Computed values

bare TiSi2 (C54) (001), bis(2,4-dimethylpentadienyl)ruthenium adsorbed, 1.57 nm² cell / r2SCAN+rVV10 (remark: crowded by its periodic images; includes a rearrangement of the surface; the adsorbed molecule has a nearly broken bond; the slab has a lower form) / closest Ru···Si contact, Ru of the molecule to Si of the surface 2.42 Å / closest C···Ti contact, C of the molecule to Ti of the surface 2.31 Å / maximum relative elongation of the molecule's Ru–C bonds on adsorption 85 % / q_Bader of the adsorbed molecule -1.27 e